O vacancy near the amorphous SiO$_2$/amorphous InGaZnO$_4$ interface (6.3 Å from interface 2 in a-InGaZnO$_4$, coordinated by 2 In and 2 Zn) was studied in TASK (remark: one site in one model; the glass itself may hold the carrier; not converged with the cell's size; an unsure charge correction; a lower structure may be missing; the same calculation in HSE06 missed its lab check), where its Fermi level above the amorphous InGaZnO$_4$ VBM at which charge states +2 and 0 have equal formation energy equals 2.35 eV.